{"formula": "Rh3CuAl2", "sg": "P4/mmm", "xc": "r²SCAN", "DOS within ~0.2 eV of E_F [states/eV per atom]": 0.457, "ħω_p (directional average) [eV]": 5.117, "in-plane Drude plasma frequency [eV]": 5.475, "ħω_p,c [eV]": 4.311, "mean ρ_0 × λ over crystal directions [10⁻¹⁶ Ω m²]": 11.00, "ρλ figure of merit for basal-plane transport [10⁻¹⁶ Ω m²]": 9.408}
{"formula": "trigonal ordered Ba0.5Ca0.5AgZn", "sg": "P-3m1", "xc": "r²SCAN", "DOS within ~0.2 eV of E_F [states/eV per atom]": 0.604}